Simulation summary

When TaCl5 adsorbed on methylated a-SiO2 representing SiOCH, with surface densities of 2.8 nm⁻² for Si-CH3 and 1.4 nm⁻² for OH (1.45 nm² cell, gas at 10 Pa) is calculated with transition-state theory on rev-vdW-DF2//r²SCAN+rVV10 (remark: not checked against measurements; one patch of a glass that a learned potential made; the slab may have a lower form), the log10 of the equilibrium fractional coverage by the intact molecule at 250 °C, ignoring reactions is -6.8.
When tetrakis(dimethylamido)hafnium adsorbed on a full inhibitor layer of 2,2,6,6-tetramethyl-3,5-heptanedione (enol) (bound by Hthd → C11H19O2* + ½ H2; 1.3 per nm²) on clean (110) facet of W (1.48 nm² cell, gas at 10 Pa) is calculated with transition-state theory on r²SCAN+rVV10 (remark: not checked against measurements; with estimated vibrations), the log10 of the equilibrium fractional coverage by the intact molecule at 250 °C, ignoring reactions is -7.2.